Q: What does DFT-PBEsol give for Zn substituting for Sn (site 1 of 2) in Au4Ag5InSn2 (P3m1) (1 in 8)?
A: The D(E) averaged from about 0.4 eV below to about 0.4 eV above E_F is 0.287 states/eV per atom.

Q: What does r2SCAN+SOC give for a (110) slab of W5Ag2 (#12) (thickness t = 13.1 Å)?
A: The work function is 4.57 eV.

Q: What does DFT-PBEsol give for a neutral missing Sr atom (v_Sr) in SrHfO3 (#167) (30-atom host supercell) (remark: doubtful: the cell's symmetry or starting geometry may have kept it from a lower structure)?
A: The largest local magnetic moment (spin contribution) is 0.275 μB.

Task: estimate the DFT-PBEsol result for Fe4PdPtB4 (#83).
Answer: D(E) averaged from about 0.4 eV below to about 0.4 eV above E_F 0.723 states/eV per atom, spin polarization around the Fermi energy -27.93 %, arithmetic mean of the Voigt and Reuss shear moduli 96.30 GPa, aggregate Young's modulus Y (VRH) 256.8 GPa, highest zone-center phonon frequency of the computed cell 687.9 cm-1 and largest local magnetic moment (spin contribution) 1.833 μB

Q: What does hybrid DFT (HSE06) give for a (010) slab of PbCd2Se3 (#15) (thickness t = 6.2 Å)?
A: The ionization potential (IP) is 4.90 eV.

Task: estimate the DFT-PBEsol result for a neutral Ga-on-N antisite in Ti4CuGaN2 (P-6m2) (32-atom cell).
Answer: D(E) averaged from about 0.4 eV below to about 0.4 eV above E_F 0.596 states/eV per atom

Q: What does hybrid DFT (HSE06) give for a (100) slab of UBiTe (#129) (thickness t = 6.5 Å) (remark: doubtful: it includes the strain energy of another functional's geometry)?
A: The surface formation energy is 0.76 J m⁻².

Q: What does r2SCAN+SOC give for Ag2Au6Al (#71)?
A: The formation enthalpy is -0.12 eV/atom.

Task: estimate the DFT-PBEsol result for a (110) slab of Ti3MnPd4 (#123) (thickness t = 8.7 Å).
Answer: surface formation energy 2.00 J m⁻²

Task: estimate the r2SCAN+D3(BJ) result for a (100) slab of Cu2Ge3O8 (#12) (thickness t = 14.4 Å) (remark: not the ground state).
Answer: EA 5.89 eV

Q: What does HSEsol give for substitutional Se on the I site (Se_I) (next to 2 Ca and 1 Sr) in a sheet of Sr2CaI6 (on 1 of 18 sublattice sites)?
A: The EA is 5.08 eV.

Q: What does HISS give for FeSi (#221) (remark: doubtful)?
A: The D(E) averaged from about 0.4 eV below to about 0.4 eV above E_F is 0.047 states/eV per atom.